Computed values

Formula & Space group & Functional & Volumetric mass density [g/cc] & ⟨d$_{NN}$⟩ [angstrom] & Lattice parameter along the a axis [angstrom] & Unit-cell parameter c [angstrom] & Average nearest-neighbor distance at the 7-coordinate Pd site [angstrom] \\
\hline
tetragonal PdB & #141 & r²SCAN & 9.212 & 1.999 & 3.360 & 14.97 & 2.406 \\